We ran PBE on a (11-20) slab of trigonal MgGeN2 (space group P3m1, trigonal) (d_slab = 9.7 Å) and found that its VBM depth below vacuum is 4.85 eV.
When a (110) slab of GaAs (d_slab = 10.0 Å) is calculated with HSE03, the calculated minimum direct band gap is 1.641 eV. In the lab, bulk GaAs (F-43m) shows a band gap of 1.42 eV (300 K, bulk).
We ran PET-OMat-S (machine-learned potential) on a (010) slab of orthorhombic W2GeSi3 (space group Amm2, orthorhombic) (d_slab = 9.1 Å) and found that its surface energy per unit area is 1.85 J m-2.
When rhombohedral ScZnAlO4 (space group R3m, rhombohedral) is calculated with PBEsol, the electron band mass is 0.31 mₑ.
We ran PBEsol on a (010) slab of orthorhombic TiRuO4 (space group Cmmm, orthorhombic) (d_slab = 6.6 Å) and found that its net spin moment is 0.17 μB per atom.
We ran PBE on a (001) slab of monoclinic Ni3Sn4 (space group C2/m, monoclinic) (d_slab = 10.2 Å) and found that its avg. NN distance rNN is 2.574 Å, its extent of the slab's atomic coordinates along the surface normal is 8.280 Å and its shortest interatomic distance is 2.498 Å.
We ran PET-OMAD-S (machine-learned potential) on a neutral molybdenum-on-titanium antisite defect (Mo(Ti)) in orthorhombic TiMoSi2 (space group Pmn21, orthorhombic) (pure-element reservoirs, 32-atom supercell) and found that its formation energy is 1.05 eV.
We ran PET-OMAD-S (machine-learned potential) on a neutral titanium vacancy (V(Ti)) in tetragonal TiTaNbC3 (space group I4mm, tetragonal) (pure-element reservoirs, 30-atom supercell) and found that its formation energy is 6.23 eV.